Compound  Method  Remark  Em of the substitutional Si–Ru vacancy pair along [1-100] [eV]  Em of the substitutional Si–Ru vacancy pair along [11-2-2] [eV]  Migration activation energy Em of interstitial(cy) Si parallel to [1-100] [eV]  Migration activation energy Em of interstitial(cy) Si parallel to [11-2-2] [eV]
Si diffusion along the (11-23)[1-100] symmetric tilt grain boundary in hcp Ru  PBEsol  the same calculation in r2SCAN missed its lab check  1.46  1.46  0.98  2.09